* KBr(100)/Si(111) stack: r²SCAN+rVV10 shortest interatomic distance across the interface 2.45 Å
* Cu(110)/Bi$_2$O$_2$Se(112) stack: r²SCAN+rVV10 shortest interatomic distance across the interface 2.04 Å, interface dipole potential step ΔV 0.593 eV
* Mo$_5$Ge$_3$(110)/SrH$_2$(100) stack: r²SCAN+rVV10 shortest interatomic distance across the interface 1.83 Å, interface dipole potential step ΔV 1.27 eV
* hexagonal NbN(10$\bar{1}$0)/LiNbO$_2$(0001) stack: r²SCAN+rVV10 shortest interatomic distance across the interface 1.99 Å, interface dipole potential step ΔV 3.82 eV